Simulation summary

amorphous InGaZnO4 generated with a cooling rate of 270 K/ps, O atom (neighbours Ga at 1.85 Å (which has 4 O), Ga at 1.96 Å (4 O), Zn at 2.00 Å (4 O); 2.29 Å from the defect) at an O vacancy (charge +2; the missing O was bonded to 1 In, 1 Ga and 1 Zn; nearest metals In at 1.9 Å, Zn at 2.0 Å, Ga at 2.5 Å, Ga at 3.1 Å and Ga at 3.3 Å) by r2SCAN with half a core hole (remark: such values missed their lab check; a learned potential made the glass) → defect-induced shift of the same atom's O K-edge onset -0.34 eV, O K-edge absorption centroid shift relative to the same atom without the defect -0.04 eV